| formula | symmetry | system | theory | photon energy at which the absorption coefficient reaches 1 μm⁻¹ with spin-orbit coupling [eV] |
|---|---|---|---|---|
| tetragonal Hg$_6$PF$_9$Te$_4$ | I4/m | gap: HSE06, wavelength: 589, thickness: 500 | r2SCAN with spin-orbit coupling, by independent particles and with the shift to HSE06's gap, where absorption reaches 1 per μm | 3.35 |